Simulation summary

Crystal	System	Theory	avg. d(Ir–O_carboxyl) [angstrom]	Ir–water bond distance (avg.) [angstrom]	Count of donated hydrogen bonds to outer-sphere water	Number of hydrogen bonds accepted from outer-sphere water molecules
aqueous [Ir(C2H3O2)(H2O)5]²⁺	octahedral, singlet, ligand bound by 1 carboxyl O; ligand, in any protonation state: acetate	B3LYP-D4/C-PCM with 12 explicit outer waters	2.050	2.069	9	3